DFT (PBEsol) gives defect chalcopyrite zinc indium selenide (+2.25% biaxial strain in the (001) plane) an energy relative to the unstrained cell of 3.925 meV/atom and a mean in-plane stress, positive in tension of 1.017 GPa.